Computed values

## SrAu6Si in #166, (10-10) slab, slab thickness = 9.7 Å
r2SCAN meta-GGA results
E_vac − EF: 4.23 eV

## W4Mn in #87, (100) slab, slab thickness = 10.3 Å
r2SCAN meta-GGA results
E_vac − EF: 4.15 eV

## indium(I) selenide, (001) slab, t ≈ 9 Å, outermost In atoms replaced with Tl
HSE06 hybrid DFT results
E_vac − EF: 3.14 eV

## BaAu2VSe4 in I222, (001) surface, 8.3 Å film
BEEF-vdW results
E_vac − EF: 5.14 eV

## HfTiPt2Se8, Pt-site Nb (site 1 of 2) in a sheet, site fraction 1/4
DFT-LDA results
E_vac − EF: 5.19 eV

## IrGa2 in #189, (10-10) slab, slab thickness = 18.4 Å
GAM results
E_vac − EF: 4.54 eV

## DyAl3, (111) slab, t ≈ 7 Å, outermost Dy atoms replaced with Li
DFT (PBEsol) results
E_vac − EF: 4.01 eV

## iron digermanide in #140, (100) slab, slab thickness = 11.6 Å
HSE06 hybrid DFT results
E_vac − EF: 4.80 eV

## AuSn4 in #88, (110) slab, slab thickness = 4.4 Å
BEEF-vdW results
E_vac − EF: 4.41 eV

## Sc2ZrAl5 in #139, (100) slab, slab thickness = 10.2 Å
DFT (PBEsol) results
E_vac − EF: 3.88 eV

## marcasite FeS2 in Pnnm, (100) surface, 11.0 Å film
optB88-vdW results
E_vac − EF: 4.71 eV

## Sc6N5 in #12, (110) slab, slab thickness = 13.6 Å
DFT (PBEsol) results
E_vac − EF: 2.86 eV

## Hf2InN in #160, (11-20) slab, slab thickness = 6.4 Å
DFT (PBEsol) results
E_vac − EF: 3.44 eV

## Sc3Pd2Zn in #123, (110) slab, slab thickness = 9.3 Å
HSEsol results
E_vac − EF: 3.62 eV

## dihafnium nitride in #58, (001) slab, slab thickness = 9.6 Å
DFT (PBEsol) results
E_vac − EF: 3.36 eV

## Zr3Ti2Ag in #123, (110) slab, slab thickness = 6.5 Å
HSE06 hybrid DFT results
E_vac − EF: 3.80 eV